Q: What does PW6B95-D3(BJ)//ωB97X-D3(BJ) give for the gas-phase ligand exchange via proton transfer MoF₆ + CH₃C(O)OH → Mo(CH₃C(O)O)F₅ + HF (remark: the same calculation in ωB97M-V missed its lab check on transition metals' reaction enthalpies)?
A: The ΔH of reaction at 298 K is 24.4 kJ/mol.

Task: estimate the DFT-HSE06 result for Zn on Si's site near the interface of amorphous SiO2 on amorphous InGaZnO4 (1.1 Å into the amorphous SiO2 from interface 1, at a site bonded to 4 O) (remark: one site in one model).
Answer: integrated spin density in charge state +2 0.00 μ_B, shortest bond distance from the Zn atom, to a neighbouring O, charge state +2 1.800 angstrom and IAO charge of the Zn atom, charge state +2 1.49 e

Task: estimate the r2SCAN ΔSCF on r2SCAN+rVV10 geometries result for an As atom (in AsH2; bonded to 2 H, and to 2 Al of the surface) of reacted AsH3 (split into AsH2 (on Al) and H (on N)) on pristine AlN(101̄0) (surface concentration Γ = 1.08 nm⁻²) (remark: not checked against measurements; other products may be lower).
Answer: As 3d5/2 binding energy shift relative to As bonded to 3 H in gas-phase AsH₃ -2.38 eV, As 3d5/2 CLS in the initial-state approximation, relative to As bonded to 3 H in an isolated AsH₃ molecule -0.13 eV and core-hole screening part of the As 3d5/2 CLS relative to As coordinated to 3 H in an isolated AsH₃ molecule -2.25 eV

Task: estimate the DFT-r2SCAN result for a Zn atom (neighbours O at 2.00, 2.01 and 2.04 Å; H at 1.69 Å; nearest metal Zn at 2.85 Å; 1.69 Å from the defect) at an O vacancy holding one H (charge 0; as H on metal; the missing O was bonded to 1 Ga and 3 Zn; nearest metals Zn at 1.6 Å, Ga at 1.8 Å, Zn at 2.2 Å, Zn at 2.7 Å and Zn at 3.5 Å) in amorphous In-Ga-Zn-O (In:Ga:Zn = 1:3:6) (remark: not checked against measurements; a learned potential made the glass; the isotropic part lacks core polarization; this form is never the stable one in HSE06).
Answer: ⁶⁷Zn isotropic hyperfine parameter A_iso 16.9 MHz, smallest-magnitude principal component of the zinc-67 hyperfine interaction 14.2 MHz, ⁶⁷Zn HFC tensor principal value of intermediate magnitude 15.7 MHz and largest-magnitude principal component of the zinc-67 hyperfine interaction 20.8 MHz

Task: estimate the ωB97M-V/C-PCM//B3LYP-D4 result for the aqueous cleavage of the Si-O bond of Si(OSi(OH)3)F2-OSi(OH)3 (a cluster model of SiO2) by water (helped by H3PO4) (3 further explicit waters, etchant at 1 mol/L, associative path) (remark: this method missed its lab check).
Answer: Gibbs energy change ΔG for forming the prereaction complex from the separated reactants at 25 °C 0.9 kJ/mol, Gibbs free energy of the first transition state (Si-O bond formation) relative to the separated reactants at 25 °C 45.1 kJ/mol, ΔG for forming the first intermediate, an adduct, from the separate reactants at 25 °C 41.6 kJ/mol, G(TS2) − G(separated reactants) for H transfer at 25 °C 60.0 kJ/mol, G(INT2, adduct) − G(separated reactants) at 25 °C 38.7 kJ/mol and free energy of adduct intermediate IM3 with respect to the isolated reactants at 25 °C 37.7 kJ/mol

Q: What does r2SCAN on HSE06 geometries give for a complex of a vacancy on the O sublattice and a Ga atom occupying a Ti lattice site in rutile TiO₂ (charge 0, spin 1/2, about C1 symmetry, nucleus: O with 3 Ti at 1.85 to 2.02 Å, 2.02 Å from the atom with the most spin) (remark: the defect's images may have set the spin's place; in a test radical the isotropic part was over 25% off the all-electron value)?
A: The ¹⁷O isotropic hyperfine coupling constant is 4.10 MHz and the uniaxial hyperfine constant b of the oxygen-17 nucleus (A∥ = a + 2b) is -2.22 MHz.

Task: estimate the DFT-HSE06 result for a complex of a Zr atom occupying an Y lattice site and a Zr atom occupying an Y lattice site in cubic Y₂O₃ (charge -1, spin 1/2, on the Y site with 6 O at a mean 2.28 Å and the Y site with 6 O at a mean 2.28 Å, about C1 symmetry, nucleus: O with 2 Zr at 2.16 to 2.33 Å and 2 Y at 2.27 to 2.30 Å, 2.16 Å from the atom with the most spin).
Answer: ¹⁷O principal hyperfine coupling constant (smallest in magnitude) -2.59 MHz, principal component of A(¹⁷O) with the second-largest magnitude -2.89 MHz, ¹⁷O principal hyperfine coupling constant (largest in magnitude) -13.4 MHz and core-polarization contribution to the ¹⁷O isotropic hyperfine coupling constant 1.70 MHz

Task: estimate the LAK on r2SCAN geometries result for an O atom (bonded to 3 Ga; 2.92 Å from the defect) at an O vacancy holding one H (charge +1; as H on metal; the missing O was bonded to 3 Ga; nearest metals Ga at 1.7 Å, Ga at 2.0 Å, Ga at 2.3 Å, Ga at 3.3 Å and In at 3.5 Å) in amorphous In-Ga mixed oxide with a molar In-to-Ga ratio of 1:1 (remark: such values missed their lab check; a learned potential made the glass).
Answer: ¹⁷O quadrupolar coupling constant C_Q 5.96 MHz

Q: What does DFT-PBEsol give for a Cl atom occupying a P lattice site in InP (charge state 0, optimized geometry with off-center Cl, similar to an interstitial-vacancy complex)?
A: The chlorine–indium separation (2 closest In atoms neighbouring Cl or its initial position) is 2.60 angstrom and the chlorine–indium separation for the 3rd to 4th closest In atoms in the combined coordination environment of Cl and its starting site is 3.09 angstrom.

Task: estimate the r2SCAN on HSE06 geometries result for a Zn atom occupying a La lattice site in A-type La₂O₃ (charge +2, spin 3/2, about C3v symmetry, nucleus: La with 7 O at 2.32 to 2.78 Å, 5.33 Å from the atom with the most spin, mean of 3 alike) (remark: a lower, rearranged state exists; the ground state is unsure).
Answer: ∫(ρ↑ − ρ↓) dV over the atom's Voronoi cell 0.001 electrons

Task: estimate the rev-vdW-DF2 result for Al(CH3)Cl adsorbed on Al-terminated Ni2Al3(10-11) (remark: this method missed its lab check).
Answer: formation energy (reference phases: Al(s), CH₄(g), HCl(g), H₂(g)) -1.64 eV

Q: What does HSE06-D3(BJ)//r2SCAN+rVV10 give for the etch step (*C)3Si• + CF4(g) → (*C)3SiF + CF3(g) (the dangling bond taking F from CF4) on hydrogen-terminated 4H-SiC(0001) with one Si-H bond per top-layer Si atom (computational cell spanning 0.98 nm² in the surface plane) (remark: not checked against measurements; on the hexagonally stacked one of this polytype's two terraces)?
A: The reactant adsorption energy (negative if bound) is -0.13 eV, the ΔE (separated reactants → separated products) is -1.03 eV, the adsorbed product complex energy with respect to the isolated reactants is -1.18 eV and the desorption energy of the gas-phase product is 0.15 eV.